{"formula": "tetragonal Ca2 Pd1 Pt3 Zn4", "sg": "P-4m2", "xc": "r2SCAN meta-GGA", "atomic volume [Å³/atom]": 18.4}
{"formula": "cubic Au1 Ca1 Y1 Zn1", "sg": "F-43m", "xc": "r2SCAN meta-GGA", "atomic volume [Å³/atom]": 23.0}